DFT results

Task: estimate the r²SCAN result for K2ReO4 (C2/m).
Answer: net moment 0.00 μB per atom

Q: What does r2SCAN+rVV10 give for SrY$_{2}$Te$_{4}$ (P2/m, no. 10)?
A: The electron density of states mass is 0.60 m_e, the effective density of conduction states at 300 K is 1.2e+19 per cm³, the distance to the next conduction band is 1.19 eV, the hole mass is 0.49 m_e, the hole density of states mass is 0.62 m_e and the effective density of valence states at 300 K is 1.2e+19 per cm³.

Task: estimate the r²SCAN result for LaZn$_{2}$Al (Amm2, no. 38).
Answer: reflectance (450 nm) 64 %, reflectance (550 nm) 64 %, reflectance (633 nm) 63 % and reflectance (650 nm) 62 %

Q: What does r²SCAN give for La$_{2}$PdCu$_{3}$Al$_{4}$ (P$\bar{4}$m2, no. 115)?
A: The plasma frequency is 4.35 eV, the rms Fermi velocity is 4.37 ×10⁵ m/s, the resistivity times mean free path is 12.3 ×10⁻¹⁶ Ω m², the lowest plasma frequency is 3.49 eV, the highest plasma frequency is 4.73 eV and the resistivity times mean free path along best axis is 10.4 ×10⁻¹⁶ Ω m².